Computed values

| compound | space group | case | method | result |
|---|---|---|---|---|
| RuCoNiGe6 | No. 156 | - | DFT-PBEsol | formation energy -0.19 eV per atom |
| TlMgLaMoO6 | No. 216 | - | DFT (LDA) | hole mass (harmonic mean over directions) 1.036 m_e |
| ScBiAl2O6 | R3 | +1% biaxial strain in the (0001) plane | DFT (r2SCAN) | hole mass (harmonic mean over directions) 1.611 m_e; energy relative to the unstrained cell 2.810 meV/atom; mean in-plane stress, positive in tension 4.609 GPa |
| AgCu2AuSn2 | I4mm | - | PET-MAD-S 1.6 (machine-learned potential) | formation energy 0.03 eV per atom |